compound  case  method  remark  result
the fcc Ir(111) / 6.9 S atoms per nm² / fcc Ir(111) junction  listed from the bottom up, close-packed rows parallel, the two leads twinned  PBEsol + SOC + Landauer transport  the same calculation in r2SCAN missed its lab check on sharp joins of pure metals; an idealized interface  resistance-area product 0.696 fΩ m²; mean reflection coefficient for electrons 55.8 %; G/A (Landauer) 0.8010 ×10¹⁵ S/m²
Σ5 (001) twist grain boundary in rock-salt TiC  -  r2SCAN + Landauer transport  this method missed its lab check on pure metals' clean boundaries  resistance-area product 39.4 fΩ m²; mean reflection coefficient for electrons 92.3 %; G/A (Landauer) 0.02339 ×10¹⁵ S/m²
symmetric tilt grain boundary in hcp Os with tilt axis [1-100] and grain boundary plane (11-26)  -  PBEsol + SOC + Landauer transport  the same calculation in r2SCAN missed its lab check  resistance-area product 0.823 fΩ m²; mean reflection coefficient for electrons 54.0 %; G/A (Landauer) 0.6565 ×10¹⁵ S/m²
fcc-Rh(111)/F/fcc-Rh(111) with an interfacial F areal density of 12.4 nm⁻²  written from bottom to top, close-packed rows parallel, upper lead a twin of the lower  PBEsol + Landauer transport  the same calculation in r2SCAN missed its lab check on sharp joins of pure metals; an idealized interface  resistance-area product 0.924 fΩ m²; mean reflection coefficient for electrons 66.7 %; G/A (Landauer) 0.7216 ×10¹⁵ S/m²
asymmetric (-10 -3 -1)/(9 4 -3) interface between θ-CuAl2 grains misoriented by 54°  -  LAK + Landauer transport  the same calculation in r2SCAN missed its lab check on pure metals' clean boundaries  resistance-area product 1.07 fΩ m²; average electron reflection coefficient, incident from the (-10 -3 -1) grain 49.5 %; average electron reflection coefficient, incident from the (9 4 -3) grain 49.8 %; G/A (Landauer) 0.4624 ×10¹⁵ S/m²
asymmetric 61.9° grain boundary (1 -5 5)/(-7 -1 1) (Σ17) in fluorite NiSi2  -  r2SCAN + Landauer transport  this method missed its lab check on pure metals' clean boundaries  resistance-area product 3.83 fΩ m²; average electron reflection coefficient, incident from the (1 -5 5) grain 67.7 %; average electron reflection coefficient, incident from the (-7 -1 1) grain 66.4 %; G/A (Landauer) 0.1751 ×10¹⁵ S/m²
bcc W(110)/bcc W(110) contact with an hcp Ti(0001) interlayer (4 atomic planes)  bottom-to-top order, commensurate at 15:14:15 surface unit cells, ≤1.3% strain, close-packed directions aligned  PBEsol + SOC + Landauer transport  the same calculation in r2SCAN missed its lab check on sharp joins of pure metals; an idealized interface  resistance-area product 3.65 fΩ m²; mean reflection coefficient for electrons 73.1 %; G/A (Landauer) 0.2006 ×10¹⁵ S/m²
Σ11 (332)[1-10] symmetric tilt grain boundary in L12 Al3Sc  -  LAK + Landauer transport  the same calculation in r2SCAN missed its lab check on pure metals' clean boundaries; a lower structure may exist; may depend on the cell's size  resistance-area product 1.53 fΩ m²; mean reflection coefficient for electrons 45.8 %; G/A (Landauer) 0.2986 ×10¹⁵ S/m²
asymmetric 87° grain boundary (1 -1 4)/(-1 1 -1) in L10 TiAl  -  PBEsol + Landauer transport  the same calculation in r2SCAN missed its lab check on pure metals' clean boundaries; a form of nearly equal energy has another resistance; without spin, though a magnetic state lies lower  resistance-area product 1.69 fΩ m²; average electron reflection coefficient, incident from the (1 -1 4) grain 56.5 %; average electron reflection coefficient, incident from the (-1 1 -1) grain 60.5 %; G/A (Landauer) 0.3467 ×10¹⁵ S/m²
the C54 TiSi2(001) / 6.8 H atoms per nm² / C54 TiSi2(001) junction  listed from the bottom up, close-packed rows parallel, with a the shortest axis and c the longest  r2SCAN + Landauer transport  this method missed its lab check on sharp joins of pure metals; an idealized interface  resistance-area product 1.18 fΩ m²; mean reflection coefficient for electrons 38.9 %; G/A (Landauer) 0.3292 ×10¹⁵ S/m²
Cu(111)/PtAl(001) (fcc/B20) heterointerface  layers listed bottom to top, 17:4 commensurate supercell, up to 1.9% strain, close-packed directions misaligned by 6° between successive crystals  PBEsol + Landauer transport  the same calculation in r2SCAN missed its lab check on sharp joins of pure metals; an idealized interface  resistance-area product 6.32 fΩ m²; mean electron reflection probability for incidence from the lower Cu 90.1 %; mean electron reflection probability for incidence from the upper PtAl 48.6 %; G/A (Landauer) 0.1097 ×10¹⁵ S/m²
33.3° [111] asymmetric tilt grain boundary (-1 7 -6)/(-2 3 -1) in fcc Cu  -  LAK + Landauer transport  the same calculation in r2SCAN missed its lab check  resistance-area product 0.265 fΩ m²; average electron reflection coefficient, incident from the (-1 7 -6) grain 24.1 %; average electron reflection coefficient, incident from the (-2 3 -1) grain 22.8 %; G/A (Landauer) 0.8844 ×10¹⁵ S/m²
Ta-terminated rock-salt TaN(111) / C11b MoSi2(110) junction  layers listed bottom to top, 7:3 commensurate supercell, up to 2.6% strain, close-packed directions misaligned by 19° between successive crystals  LAK + Landauer transport  the same calculation in r2SCAN missed its lab check on sharp joins of pure metals; an idealized interface; may not be converged; sensitive to the cell, as the crystal has few channels  resistance-area product 9.45 fΩ m²; average electron backscattering probability at the interface for incidence from the lower TaN 95.9 %; mean electron reflection probability for incidence from the upper MoSi2 34.8 %; G/A (Landauer) 0.06912 ×10¹⁵ S/m²
C54 TiSi2(001) / 4 atomic planes of bcc W(110) / C54 TiSi2(001) junction  stack read upward, surface cells matched 4:11:4, imposed strain up to 2.2%, close-packed-row misorientation 13° at the first interface and 13° at the second, lattice constants increasing from a to c  r2SCAN + Landauer transport  this method missed its lab check on sharp joins of pure metals; an idealized interface  resistance-area product 2.91 fΩ m²; mean reflection coefficient for electrons 60.6 %; G/A (Landauer) 0.2085 ×10¹⁵ S/m²
hcp Ru(0001) / 3 atomic planes of Ta-terminated rock-salt TaN(111) / fcc Rh(111) junction  stack listed bottom to top, 4:3:4 surface unit cells, maximum strain 0.3%, twist between close-packed rows of successive crystals 30° then 30°  r2SCAN + Landauer transport  this method missed its lab check on sharp joins of pure metals; an idealized interface; it has moments that may be an artifact  resistance-area product 0.994 fΩ m²; mean electron reflection probability for incidence from the lower Ru 60.7 %; 1 − T̄ for electrons incident from the upper Rh (T̄ = mean transmission probability) 70.0 %; G/A (Landauer) 0.6571 ×10¹⁵ S/m²
the (21-32) twin boundary in WC-type WC  -  PBEsol + Landauer transport  the same calculation in r2SCAN missed its lab check on pure metals' clean boundaries  resistance-area product 7.23 fΩ m²; mean reflection coefficient for electrons 69.0 %; G/A (Landauer) 0.09537 ×10¹⁵ S/m²
Σ3 asymmetric tilt grain boundary in face-centred cubic gold that joins an (77-5) plane to an (-1 -1 11) plane about the [1-10] tilt axis  -  PBEsol + Landauer transport  the same calculation in r2SCAN missed its lab check  resistance-area product 0.224 fΩ m²; average electron reflection coefficient, incident from the (77-5) grain 15.1 %; average electron reflection coefficient, incident from the (-1 -1 11) grain 17.1 %; G/A (Landauer) 0.7217 ×10¹⁵ S/m²
superlattice intrinsic stacking fault on (1 1 1) with displacement vector 1/3[-1 -1 2] in L12 Al3Lu  -  PBEsol + Landauer transport  the same calculation in r2SCAN missed its lab check on pure metals' clean boundaries  resistance-area product 0.632 fΩ m²; mean reflection coefficient for electrons 26.7 %; G/A (Landauer) 0.4229 ×10¹⁵ S/m²
fcc Cu(111) / Lu-terminated CrB-type LuSi(010) junction  lowest layer listed first, 6 and 2 surface cells matched, strain within 3%, close-packed rows parallel  r2SCAN + Landauer transport  this method missed its lab check on sharp joins of pure metals; an idealized interface  resistance-area product 3.06 fΩ m²; mean electron reflection probability for incidence from the lower Cu 82.8 %; mean electron reflection probability for incidence from the upper LuSi 35.3 %; G/A (Landauer) 0.1928 ×10¹⁵ S/m²
the Σ13 (0001) twist grain boundary in hcp Ru  -  r2SCAN + Landauer transport  this method missed its lab check  resistance-area product 0.611 fΩ m²; mean reflection coefficient for electrons 50.8 %; G/A (Landauer) 0.8306 ×10¹⁵ S/m²
hcp Ru(0001) / about 10 Å of melt-quenched W2B / hcp Ru(0001) junction  energetically most favorable of 3 small supercell samples, bottom-to-top layer order, in-plane alignment with close-packed rows parallel  PBEsol + Landauer transport  the same calculation in r2SCAN missed its lab check on sharp joins of pure metals; a learned potential made the glass; the film has reacted with the leads  resistance-area product 2.24 fΩ m²; mean reflection coefficient for electrons 79.0 %; G/A (Landauer) 0.3530 ×10¹⁵ S/m²
Σ3 (112)[1-10] symmetric tilt grain boundary in CsCl-type RuAl  -  r2SCAN + Landauer transport  this method missed its lab check on pure metals' clean boundaries  resistance-area product 0.655 fΩ m²; mean reflection coefficient for electrons 47.2 %; G/A (Landauer) 0.7213 ×10¹⁵ S/m²
Σ9 (114)[1-10] symmetric tilt grain boundary in CsCl-type NiAl  -  r2SCAN + Landauer transport  this method missed its lab check on pure metals' clean boundaries  resistance-area product 0.509 fΩ m²; mean reflection coefficient for electrons 33.8 %; G/A (Landauer) 0.6637 ×10¹⁵ S/m²
the (10-12) twin boundary in WC-type TaN  -  r2SCAN + Landauer transport  this method missed its lab check on pure metals' clean boundaries; sensitive to the cell, as the crystal has few channels  resistance-area product 148 fΩ m²; mean reflection coefficient for electrons 79.7 %; G/A (Landauer) 0.005385 ×10¹⁵ S/m²
the fcc Rh(111) / C11b WSi2(110) junction  listed from the bottom up, matched at 3:1 surface cells, strained by up to 1.7%, close-packed rows parallel  LAK + Landauer transport  the same calculation in r2SCAN missed its lab check on sharp joins of pure metals; an idealized interface; sensitive to the cell, as the crystal has few channels  resistance-area product 9.98 fΩ m²; mean electron reflection probability for incidence from the lower Rh 96.9 %; mean electron reflection probability for incidence from the upper WSi2 45.2 %; G/A (Landauer) 0.07118 ×10¹⁵ S/m²
Σ33 (441)[1-10] symmetric tilt grain boundary in CsCl-type RhAl  -  r2SCAN + Landauer transport  this method missed its lab check on pure metals' clean boundaries  resistance-area product 3.70 fΩ m²; mean reflection coefficient for electrons 60.6 %; G/A (Landauer) 0.1640 ×10¹⁵ S/m²
Σ99 (771)[1-10] symmetric tilt grain boundary in fcc Al  -  r2SCAN + Landauer transport  this method missed its lab check  resistance-area product 0.258 fΩ m²; mean reflection coefficient for electrons 26.1 %; G/A (Landauer) 1.011 ×10¹⁵ S/m²
the Σ3 (22-1)/(001)[1-10] asymmetric tilt grain boundary in bcc W  -  PBEsol + SOC + Landauer transport  the same calculation in r2SCAN missed its lab check  resistance-area product 1.78 fΩ m²; average electron reflection coefficient, incident from the (22-1) grain 57.7 %; average electron reflection coefficient, incident from the (001) grain 59.5 %; G/A (Landauer) 0.3301 ×10¹⁵ S/m²
Ti-terminated rock-salt TiN(111) / CsCl-type RuAl(110) junction  layers listed bottom to top, 10:6 commensurate supercell, up to 1.2% strain, close-packed directions misaligned by 19° between successive crystals  LAK + Landauer transport  the same calculation in r2SCAN missed its lab check on sharp joins of pure metals; an idealized interface  resistance-area product 1.57 fΩ m²; average electron backscattering probability at the interface for incidence from the lower TiN 67.2 %; mean electron reflection probability for incidence from the upper RuAl 68.3 %; G/A (Landauer) 0.4320 ×10¹⁵ S/m²
Σ3 (112)[1-10] symmetric tilt grain boundary in rock-salt HfN  -  PBEsol + Landauer transport  the same calculation in r2SCAN missed its lab check on pure metals' clean boundaries  resistance-area product 2.13 fΩ m²; mean reflection coefficient for electrons 71.3 %; G/A (Landauer) 0.3341 ×10¹⁵ S/m²
the C11b WSi2(110) / 7.1 F atoms per nm² / C11b WSi2(110) junction  listed from the bottom up, close-packed rows parallel  PBEsol + Landauer transport  the same calculation in r2SCAN missed its lab check on sharp joins of pure metals; an idealized interface; sensitive to the cell, as the crystal has few channels; a lower structure may exist  resistance-area product 12.3 fΩ m²; mean reflection coefficient for electrons 62.8 %; G/A (Landauer) 0.05112 ×10¹⁵ S/m²
metal/barrier/metal stack of bcc W(110), 11 atomic planes of N-terminated NaCl-structure TiN(111), and bcc W(110)  bottom-to-top order, commensurate at 10:9:10 surface unit cells, ≤1.3% strain, close-packed directions aligned  r2SCAN + Landauer transport  this method missed its lab check on sharp joins of pure metals; an idealized interface  resistance-area product 2.28 fΩ m²; mean reflection coefficient for electrons 65.0 %; G/A (Landauer) 0.2847 ×10¹⁵ S/m²